With DFT (PBEsol), we obtain for rhombohedral BeZn3SeS3 (R3m, #160) a directional harmonic mean hole mass ⟨1/mh*⟩⁻¹ of 0.438 m0, a VRH shear modulus G of 38.22 GPa, a Young's modulus (Voigt–Reuss–Hill average) of 98.73 GPa, a largest normal-mode wavenumber at the simulation cell's Brillouin-zone center of 494.0 1/cm, a ΔE_mix vs. P-43m BeZn3Se4 and P-43m BeZn3S4 of 8.217 meV/atom and an isotropic Poisson ratio (VRH) of 0.291. With DFT (PBEsol), we obtain for a neutral Zn-on-Cu antisite in MgScCuZn (F-43m) (32-atom cell) a density of states within about 0.4 eV of the Fermi energy of 0.474 states/eV per atom. With HSE06+D3(BJ), we obtain for a 2D slab of trigonal Hf3S2SeTe3 (P31m, #157) (2 layers) (remark: doubtful: this k-mesh is coarse for a metal) a VBM depth below vacuum of 5.02 eV. With optB88-vdW, we obtain for As substituting for Sn (AsSn) in tetragonal Sn2TiO4 (P42/mbc, #135) (1 in 8) (remark: doubtful) a total magnetization of the cell of 0.499 Bohr magnetons and a max. atomic spin moment ms of 0.128 Bohr magnetons.